We ran DFT (r2SCAN) on Pt$_{8}$Cu$_{5}$Al$_{2}$ (I$\bar{4}$, No. 82) and found that its calculated density is 15.41 g/cm³, its atomisation energy per atom is 5.22 eV atom⁻¹ and its electronic DOS g(E$_{F}$) is 0.50 per eV per atom.

When cubic SrZrO3 (Pm-3m) is calculated with the RPA on formation and cohesion (on PBEsol's orbitals) (remark: from hcp Zr), the energy of formation from the elements within the RPA is -3.48 eV atom⁻¹. In experiments on SrZrO3 (Pnma), the formation enthalpy is -1767.3 kJ/mol, or -3.6634 eV/atom (298 K).

When Cd2Mn3O8 (C2/m) is calculated with DFT (r2SCAN), the calculated density is 5.90 g/cm³, the signed distance to the hull of all other phases (positive above) is -40 meV per atom and the atomisation energy per atom is 4.51 eV atom⁻¹.

We ran derived from the RPA on formation and cohesion (on PBEsol's orbitals) on NaSi$_{2}$N$_{3}$ (Cmc2$_{1}$, No. 36) and found that its random-phase approximation (RPA) formation energy E$_{f}$ normalized per N atom is -2.22 eV.